DFT results

formula & space group & theory & remark & result \\
\hline
Ti$_{2}$Cd & P6$_{3}$/mmc & HSE06 & - & single-crystal elastic constant C13 39.24 GPa; single-crystal elastic constant C33 229.6 GPa; single-crystal elastic constant C44 37.18 GPa; maximum atom-resolved spin moment 1.372 μ_B; ν$_{VRH}$ 0.303; longitudinal wave speed c$_{L}$ in a polycrystal 5.136 km s⁻¹ \\
Eu3Mg4Y & P4/mmm & PBEsol & - & single-crystal elastic constant C13 24.37 GPa; single-crystal elastic constant C33 36.82 GPa; single-crystal elastic constant C44 33.65 GPa; maximum atom-resolved spin moment 6.936 μ_B; ν$_{VRH}$ 0.245 \\
NiPbCl$_{6}$ & R$\bar{3}$ & r2SCAN & - & single-crystal elastic constant C13 22.21 GPa; single-crystal elastic constant C33 53.44 GPa; single-crystal elastic constant C44 17.40 GPa; ν$_{VRH}$ 0.317; longitudinal wave speed c$_{L}$ in a polycrystal 3.293 km s⁻¹; shear sound speed (polycrystalline) 1.704 km s⁻¹ \\
Ti$_{4}$FeCu$_{3}$ & P4/mmm & r2SCAN & doubtful & single-crystal elastic constant C13 120.5 GPa; single-crystal elastic constant C33 169.9 GPa; single-crystal elastic constant C44 56.63 GPa; maximum atom-resolved spin moment 1.708 μ_B; ν$_{VRH}$ 0.358; longitudinal wave speed c$_{L}$ in a polycrystal 5.509 km s⁻¹ \\
CsIrS2 & P6_3/mmc & HSE06 & - & single-crystal elastic constant C13 38.77 GPa; single-crystal elastic constant C33 100.0 GPa; single-crystal elastic constant C44 34.12 GPa; ν$_{VRH}$ 0.256; longitudinal wave speed c$_{L}$ in a polycrystal 4.301 km s⁻¹; shear sound speed (polycrystalline) 2.463 km s⁻¹ \\
V$_{3}$In & P4/mmm & HSE06 & - & single-crystal elastic constant C13 107.0 GPa; single-crystal elastic constant C33 230.1 GPa; single-crystal elastic constant C44 71.54 GPa; ν$_{VRH}$ 0.293; longitudinal wave speed c$_{L}$ in a polycrystal 5.893 km s⁻¹; shear sound speed (polycrystalline) 3.186 km s⁻¹ \\
CsPO2 & P3121 & PBEsol & - & single-crystal elastic constant C13 5.07 GPa; single-crystal elastic constant C33 34.87 GPa; single-crystal elastic constant C44 7.43 GPa; ν$_{VRH}$ 0.244; longitudinal wave speed c$_{L}$ in a polycrystal 2.672 km s⁻¹; shear sound speed (polycrystalline) 1.555 km s⁻¹ \\
TiInF$_{6}$ & R$\bar{3}$ & PBEsol & - & single-crystal elastic constant C13 21.12 GPa; single-crystal elastic constant C33 69.74 GPa; single-crystal elastic constant C44 36.56 GPa; maximum atom-resolved spin moment 0.682 μ_B; ν$_{VRH}$ 0.098; longitudinal wave speed c$_{L}$ in a polycrystal 3.529 km s⁻¹ \\